DFT results

CaLaAgGe [F-43m] by r2SCAN meta-GGA → 3d-projected local density of states at the Fermi level per eV per calcium atom 0.19, 5d-projected local density of states at the Fermi level per eV per lanthanum atom 0.53, 4f-projected local density of states at the Fermi level per eV per lanthanum atom 0.10, 4d-projected local density of states at the Fermi level per eV per silver atom 0.018, 4s-projected local density of states at the Fermi level per eV per germanium atom 0.028, 4p-projected local density of states at the Fermi level per eV per germanium atom 0.15
Y5PtIn2 [Pbam, No. 55] by r2SCAN meta-GGA → absorptive part of the interband relative permittivity at 3 eV 8.8, absorptive part of the interband relative permittivity at 5 eV 7.1